First-principles data

When an O atom (bonded to 1 In, 1 Ga and 1 Zn; 3.21 Å from the defect) at an O vacancy (charge +2; the missing O was bonded to 3 In and 1 Ga; nearest metals In at 2.4 Å, In at 2.6 Å, Ga at 2.7 Å, In at 3.0 Å and Zn at 3.6 Å) in low-density amorphous structure of InGaZnO4 at 4.75 grams per cubic centimetre is calculated with r2SCAN meta-GGA (remark: such values missed their lab check; a learned potential made the glass; the structure isn't a minimum in HSE06; includes a lasting rearrangement of the glass), the NQCC C_Q for ¹⁷O is 5.18 MHz and the quadrupole asymmetry parameter η is 0.27.
When a surface O atom (bonded to H and 2 Al, and to Hf of the adsorbate; donating 2 H bonds to O; 0.2 Å above the adsorbate-free surface's top heavy atom) beside intact adsorbed Hf(OEt)4 on hydroxyl-covered (0001) face of alpha-Al2O3 bearing 15.3 bridged OH groups per square nanometre (surface coverage 0.73 nm⁻²) is calculated with PBEsol ΔSCF on r2SCAN+rVV10 geometries (remark: its lab check passed, but had no case like this), the BE(O 1s) relative to E_vac of the surface prior to adsorption (single-line experimental calibration) is 536.03 eV and the oxygen 1s core-electron binding energy shift (ΔCEBE) from the same level in the substrate is 1.69 eV.
When the dissociation of adsorbed CH3C(C)CHC(CH)CH3 into adsorbed CH3C(C)CHC(C)CH3 and H on Ru(0001) is calculated with rev-vdW-DF2 (remark: not checked against measurements), the ΔE_rxn (species adsorbed separately) is -0.40 eV.
We ran r2SCAN on r2SCAN+rVV10 geometries on an unsupported 7-cation-layer Hf0.5Zr0.5O2 (201) slab cleaved from the antipolar Pbca phase (indexed with a = 10.0 Å, b = 5.2 Å, c = 5.1 Å, alternating Hf/Zr layers, no adsorbates) (remark: not checked against measurements) and found that its surface energy per unit area (mean of both faces) is 1.61 J/m2, its ΔE_tot w.r.t. the bulk P21/c phase is 577.7 meV per cation, its bulk energy of the parent phase with respect to monoclinic P21/c bulk is 40.9 meV per cation and its abs(E_vac(top face) − E_vac(bottom face)) is 0.04 eV.
We ran B2GP-PLYP-D3(BJ)//ωB97X-D3(BJ) on the electron-attachment-induced fragmentation of vapor-phase MoH5 into MoH4⁻ and neutral H (remark: not checked against measurements) and found that its thermochemical reaction threshold ΔE(0 K) is 0.90 eV.
We ran r2SCAN+rVV10 on a wurtzite-phase Al0.67Sc0.33N(0001) layer between two platinum (111) contacts held at the same potential (8 cation planes thick, ordered alloy with zigzag chains of the rarer cation, fcc Pt strained to fit the film, abrupt single-domain model, with Si in place of all the outermost cations at its top interface, polarized toward the top interface) (remark: not checked against measurements; an electrode reconstructed) and found that its out-of-plane electric field in the film (negative when opposite to the polarization) is 4.1 MV/cm.
We ran BEEF-vdW on rev-vdW-DF2 geometries on an ordered monolayer of the phosphonic acid C12H11O3P (R-PO(OH)2 → RPO3H* + ½ H2, R = biphenyl-4-yl) on pristine Mo(110) (remark: not checked against measurements; a small difference, which magnifies errors) and found that its reaction energy per additional molecule as coverage goes from 3.58 to 4.09 nm⁻² (negative if favourable) is -3.1 eV and its reaction energy per additional molecule as coverage goes from 4.09 to 4.77 nm⁻² (negative if favourable) is -2.9 eV.
We ran r2SCAN meta-GGA on polar Pca2₁ ZrO2 with cation-site fractions of 6.25% La and 3.12% W (fully relaxed, single Zr29La2WO64 SQS) (remark: not checked against measurements) and found that its Hill bulk modulus, B_H is 172 GPa and its VRH shear modulus is 89 GPa.
We ran r2SCAN on r2SCAN+rVV10 geometries on a surface Si atom (bonded to 3 Si and 4 Ti, and to C of the adsorbate; 0.1 Å above the adsorbate-free surface's top heavy atom; one of 2 alike) beside intact adsorbed C2H4 on bare C54-phase TiSi2(001) (surface coverage 0.64 nm⁻²) (remark: the thin slab distorts; the surface is metastable, as it has a lower form) and found that its Q_Bader of Si (ground state) is 0.16 e and its net Bader charge of the core-ionized silicon atom, core-hole charge included is -0.56 e.
We ran DD-PBE0 on r2SCAN+rVV10 geometries on anatase TiO2 with 2 Ga for Ti and 1 O vacancy in 16 formula units (lowest arrangement found, stress-free, space group P2/m) (remark: not checked against measurements; its symmetry isn't settled) and found that its calculated energy gap is 3.87 eV.
When the reaction O-H* + Ru(EtCp)(dmpd) → O-Ru(EtCp)* + Hdmpd (Ru(EtCp)(dmpd) = (2,4-dimethylpentadienyl)(ethylcyclopentadienyl)ruthenium) at a full inhibitor layer of acetic acid (bound by AcOH + OH* → C2H3O2* + H2O; 0.7 per nm²) on methylated a-SiO2 representing SiOCH, with surface densities of 2.8 nm⁻² for Si-CH3 and 1.4 nm⁻² for OH (1.45 nm² surface unit cell, gas-phase pressure of 10 Pa) is calculated with transition-state theory on rev-vdW-DF2//r2SCAN+rVV10 (remark: not checked against measurements; one patch of a glass that a learned potential made; the slab may have a lower form; with estimated vibrations), the E_A (Arrhenius) for volatile product desorption at 250 °C is 1.30 eV and the log10 of the desorption rate constant of the gaseous product in s⁻¹ at 250 °C is 7.2.
When the Si–O bond-breaking reaction of SiH2(SiH3)-OH (a cluster representing silicon) with H3PO4 in water (microsolvated by 3 extra waters, 1 mol/L etchant, associative route) is calculated with ωB97M-V/C-PCM//B3LYP-D4 (remark: this method missed its lab check), the G_rel of the reactant complex (RC) at 25 °C, with the infinitely separated reactants set to zero is 18.9 kJ/mol, the ΔG at 25 °C from the separated reactants to the first transition state (Si–O bond formation with hydrogen transfer) is 53.4 kJ/mol and the Gibbs free energy change from the separated reactants to the product complex at 25 °C is 7.2 kJ/mol.
When Ge on Si's site next to a vacancy of N in beta-Si3N4 (P63/m) (charge 0, spin 1/2, on the N site with 3 Si at a mean 1.73 Å, about Cs symmetry, nucleus: N with 3 Si at 1.74 to 1.75 Å, 1.74 Å from the atom with the most spin) is calculated with HSE06 hybrid DFT, the integrated p spin density inside the atomic PAW sphere is 0.014 electrons.
When an unsupported (100) film with a thickness of 2.87 nm, made of cubic NiSi2 (Fm-3m) (21-atomic-layer slab with two Si-terminated surfaces) is calculated with r2SCAN meta-GGA (remark: not checked against measurements), the energy per atom relative to the bulk crystal at 0 K (excess atoms referenced to diamond-structure Si) is 0.093 eV/atom and the surface energy per nominal area at 0 K (excess atoms referenced to diamond-cubic Si) is 1.65 J/m2.
We ran PW6B95-D3(BJ)//ωB97X-D3(BJ) on the O-transfer channel of the gas-phase RhCl(PF3) + N2O reaction leading to RhOCl(PF3) + N2 (remark: the same calculation in ωB97M-V missed its lab check on transition metals' reaction enthalpies) and found that its molar reaction enthalpy Δ_rH at T = 298 K is -141.9 kJ/mol.
We ran B2GP-PLYP-D3(BJ)//ωB97X-D3(BJ) on the gas-phase dissociative electron attachment e⁻ + BrF3 → BrF2⁻ + F (remark: not checked against measurements) and found that its thermochemical reaction threshold ΔE(0 K) is -2.32 eV.
When a Zn atom (neighbours O at 1.91, 1.92, 1.95 and 1.98 Å; nearest metal Zn at 2.81 Å; 2.4 Å from the defect) at interstitial H (charge +1; as a hydroxyl; nearest metals Zn at 2.4 Å, In at 2.5 Å, Ga at 2.5 Å, Ga at 2.5 Å and Zn at 2.6 Å) in amorphous oxide with a metal composition of In:Ga:Zn = 2:1:2 is calculated with r2SCAN meta-GGA (remark: such values missed their lab check; a learned potential made the glass), the ⁶⁷Zn NQCC (C_Q) is 16.9 MHz and the quadrupole asymmetry parameter η is 0.87.
We ran optB88-vdW//rev-vdW-DF2 on the reaction AlHCl* → AlCl* + H* on Cu(111) (remark: this method puts whole depositions too far uphill) and found that its ΔE_rxn (species adsorbed separately) is -0.22 eV.
We ran RPBE//rev-vdW-DF2 on the reaction Mo((CH3)3CN)2(N(CH3)2)(NH)* → Mo((CH3)3CN)2(N(CH3)2)N* + H* on Mo/N-terminated β-Mo2N(001) (remark: the program warned about an electronic state) and found that its activation energy from the adsorbed reactant is 1.26 eV.
When a Cl atom (bonded to Mg of the surface; accepting an H bond from O) of reacted HCl (split into Cl (on Mg) and H (on O)) on bare MgO(100) (coverage 0.71 per nm²) is calculated with HSE06 ΔSCF on r2SCAN+rVV10 geometries (remark: not checked against measurements; other products may be lower), the Cl 2p3/2 binding energy minus that of Cl bonded to H in gaseous HCl is -5.43 eV.
We ran r2SCAN meta-GGA on Sc-substituted polar orthorhombic Hf0.5Zr0.5O2 with Sc on 12.5% of cation sites and 3.12% of the O sites vacant to compensate it ((111) layer strained biaxially by 0%, random alloy modelled by a single Hf14Zr14Sc4O62 SQS, no domain walls, long axis as 1 and polarization direction as 3, fluorite taken as the nonpolar reference) (remark: not checked against measurements; functionals disagree widely) and found that its piezoelectric stress constant e33 is -0.37 C/m2.
When Ca-substituted polar orthorhombic HfO2 with Ca on 3.12% of cation sites and 1.56% of the O sites vacant to compensate it ((001) layer strained biaxially by +2%, random alloy modelled by a single Hf31CaO63 SQS, no domain walls, long axis as 1 and polarization direction as 3, fluorite taken as the nonpolar reference) is calculated with r2SCAN+rVV10 (remark: not checked against measurements), the elastic stiffness coefficient c11 (Voigt notation) is 271 GPa, the elastic stiffness coefficient c22 (Voigt notation) is 372 GPa, the elastic stiffness coefficient c33 (Voigt notation) is 360 GPa, the elastic stiffness coefficient c23 (Voigt notation) is 109 GPa, the elastic stiffness coefficient c13 (Voigt notation) is 76 GPa and the elastic stiffness coefficient c12 (Voigt notation) is 83 GPa.
When an O atom (bonded to 1 P at 1.61 Å and 1 Si at 1.61 Å with an angle of 173°; bonded to the added P; 3.8 Å into the amorphous SiO2 from the interface) at a Si dangling bond (backed by three O) with P in place of the Si (charge 0; 3.1 Å into the amorphous SiO2 from the interface) in a stack of SiO2 on Si(001) is calculated with PBEsol ΔSCF on HSE06 geometries (remark: atoms' shifts narrowly missed their lab check; one small model of the interface), the O 1s CLS vs. the same atom with the defect absent is 0.02 eV, the initial-state component of the O 1s CLS vs. the same atom in the defect-free cell is 0.30 eV and the final-state relaxation contribution to the O 1s BE shift vs. the same atom with no defect is -0.28 eV.
When wurtzite AlN with Mg on 8.33% of the cation sites and Si on 8.33% of the cation sites ((0001) film at 0% biaxial strain, one quasi-random Al40Mg4Si4N48 cell, single domain) is calculated with r2SCAN meta-GGA (remark: the same calculation in r2SCAN+rVV10 missed its lab check), the d33,f (clamped film, out-of-plane) is 3.97 pm/V.